First-principles data

* cubic Ca3GaO (Pm-3m), +1.6% biaxial (001) strain at constant perpendicular cell length: MACE-MPA-0 (machine-learned potential) strain energy per atom 4.048 meV/atom, average in-plane stress (tensile positive) 1.764 GPa
* SbAl2B2As5 (R3m): LDA (remark: doubtful: it includes the strain energy of another functional's geometry) heat of formation 0.15 eV per atom
* monoclinic MoTiSiGe3 (C2), -1.5% biaxial strain parallel to (010): PBEsol cell volume per atom 14.5 Å³ per atom
* trigonal Ga2BP3 (P3m1): TASK harmonic mean of the directional hole effective masses 0.244 mₑ